DFT results

Crystal; Space group; Case; Theory; Remark; Maximum zone-center phonon frequency (no LO-TO splitting) [cm⁻¹]
C8H6O4; P-1; at 4 GPa; PET-OMAD-S+D3(BJ) (machine-learned potential); without LO-TO splitting; 3176